Pd5Au2Tl (P4/mmm) / GGA-PBE / net spin moment: 0.00 Bohr magnetons per atom
rhombohedral MnMo$_{2}$O$_{7}$ (R-3, #148) / PBE+U (remark: the magnetic order is undecided) / net spin moment: 0.00 Bohr magnetons per atom
orthorhombic Ba$_{2}$Pt (Pnnm, #58) / GGA-PBE / net spin moment: 0.00 Bohr magnetons per atom
monoclinic GaV$_{2}$O$_{5}$ (Cc, #9) / r²SCAN+U / net spin moment: 0.38 Bohr magnetons per atom
monoclinic AgAuBr$_{4}$ (C2/c, #15) / rev-vdW-DF2 / net spin moment: 0.00 Bohr magnetons per atom
tetragonal BaMnSbP (P4/nmm, #129) / r²SCAN / net spin moment: 0.00 Bohr magnetons per atom
LaCu4F12 (Immm) / r²SCAN / net spin moment: 0.00 Bohr magnetons per atom
CaMnAs2 (Imm2) / r²SCAN / net spin moment: 0.00 Bohr magnetons per atom